Simulation summary

hexagonal NbW$_{3}$S$_{8}$ (space group No. 187), +2.4% biaxial strain in the (0001) plane; GFN1-xTB (tight binding); E$_{strained}$ − E$_{unstrained}$: 12.71 meV atom⁻¹; average in-plane stress (σ$_{xx}$ + σ$_{yy}$)/2 (tensile > 0): 4.726 GPa
rhombohedral Sc$_{6}$InN$_{7}$ (space group No. 166), +1.5% biaxial strain in the (0001) plane; PET-MAD-S 1.6 (machine-learned potential); E$_{strained}$ − E$_{unstrained}$: 7.306 meV atom⁻¹; average in-plane stress (σ$_{xx}$ + σ$_{yy}$)/2 (tensile > 0): 6.634 GPa
tetragonal BaTiO3 (space group P4mm), +1.5% biaxial strain in the (100) plane, other dimensions held; DFT (PBEsol); E$_{strained}$ − E$_{unstrained}$: 4.756 meV atom⁻¹; average in-plane stress (σ$_{xx}$ + σ$_{yy}$)/2 (tensile > 0): 4.252 GPa
t-hafnium dioxide, +3% biaxial strain in the (110) plane; DFT (PBE); E$_{strained}$ − E$_{unstrained}$: 21.29 meV atom⁻¹; average in-plane stress (σ$_{xx}$ + σ$_{yy}$)/2 (tensile > 0): 9.699 GPa
rhombohedral AlBiO$_{3}$ (space group No. 148), -1.2% biaxial strain in the (0001) plane; PBEsol+D3 (remark: doubtful: it relaxed to a cell whose proportions differ from the given one's by over 8%); E$_{strained}$ − E$_{unstrained}$: 2.225 meV atom⁻¹; average in-plane stress (σ$_{xx}$ + σ$_{yy}$)/2 (tensile > 0): -2.294 GPa
zinc-blende gallium(III) antimonide (space group No. 216), +3% uniaxial strain along [001]; DFT (PBEsol); E$_{strained}$ − E$_{unstrained}$: 4.403 meV atom⁻¹; uniaxial stress (tension positive): 1.784 GPa
rhombohedral ordered Cd$_{0.2}$Zn$_{0.8}$S$_{0.8}$Te$_{0.2}$ (space group No. 160), +2% biaxial strain in the (0001) plane, other dimensions held; DFT (PBE); E$_{strained}$ − E$_{unstrained}$: 6.687 meV atom⁻¹; average in-plane stress (σ$_{xx}$ + σ$_{yy}$)/2 (tensile > 0): 2.449 GPa
zinc-blende indium monophosphide (space group No. 216), -2% biaxial strain in the (001) plane; Vashishta (force field); E$_{strained}$ − E$_{unstrained}$: 6.230 meV atom⁻¹; average in-plane stress (σ$_{xx}$ + σ$_{yy}$)/2 (tensile > 0): -2.002 GPa
inverse perovskite Ti$_{3}$AlN, +1.5% biaxial strain in the (001) plane, other dimensions held; DFT (r2SCAN); E$_{strained}$ − E$_{unstrained}$: 6.478 meV atom⁻¹; average in-plane stress (σ$_{xx}$ + σ$_{yy}$)/2 (tensile > 0): 4.877 GPa
orthorhombic W$_{2}$MoSi$_{6}$ (space group No. 21), +2.4% biaxial strain in the (100) plane; AM05; E$_{strained}$ − E$_{unstrained}$: 24.52 meV atom⁻¹; average in-plane stress (σ$_{xx}$ + σ$_{yy}$)/2 (tensile > 0): 11.87 GPa
AlIn2Ga3N6 (space group Cm), +0.5% uniaxial strain along [100]; PET-OMAD-S (machine-learned potential); E$_{strained}$ − E$_{unstrained}$: 0.209 meV atom⁻¹; uniaxial stress (tension positive): 1.065 GPa
tetragonal barium aluminum tantalate (space group No. 123), +5.4% shear strain between [100] and [001]; DFT (PBEsol); E$_{strained}$ − E$_{unstrained}$: 15.05 meV atom⁻¹; shearing stress: 6.997 GPa